DFT results

Formula; Theory; Shortest interfacial Ru–Al bond, adsorbate Ru to surface Al [Å]; Minimum Ru-Ru bond length between adsorbate and surface [Å]; Shortest interfacial Cl–Al bond, adsorbate Cl to surface Al [Å]; Intramolecular Ru–C bond length of the adsorbed species [Å]; Intramolecular C–O bond length of the adsorbed species [Å]; Intramolecular Ru–Cl bond length of the adsorbed species [Å]
RuCl(CO)2 adsorbed on the (100) facet of RuAl with Al as the terminating layer; rev-vdW-DF2; 2.43; 3.04; 2.25; 1.89; 1.17; 2.66